Simulation summary

Mg24HgZn7O32 [P4/mmm] by the study of doping limits (r²SCAN, against HSE06's band edges) => n-type doping limit below the conduction-band bottom 2.45 eV, p-type doping limit above the valence-band top -0.26 eV
Ac2BaS4 [I-42d] by HSE06 hybrid DFT => computed least direct gap 3.35 eV, computed band gap with spin-orbit coupling 3.24 eV
RuNb2O6 [P42/mnm] by a learned potential, on a structure that the potential relaxed and DFT didn't => volume by a learned potential, on a structure that it relaxed and DFT didn't 11.32 Å³ per atom, formation energy by a learned potential, on a structure that it relaxed and DFT didn't -2.339 eV per atom, energy above rivals by a learned potential, on a structure that it relaxed and DFT didn't 62 meV per atom
C16Nb15W [Im-3m] by r2SCAN meta-GGA => energy of formation -0.58 eV/atom
Ca2GaZn [Pmc2_1], (011) surface by r2SCAN meta-GGA => adsorption energy of whole NH3 in r2SCAN -0.87 eV
AlCaMgN4P [P3_1], (0001) surface by r2SCAN meta-GGA (remark: may be polar) => surface energy 2.06 J/m2
scheelite-type O4VY, (112) surface by r2SCAN meta-GGA => surface energy 1.03 J/m2
O4SbSc [P2/c] by r²SCAN+rVV10 => volume 11.6 Å³/atom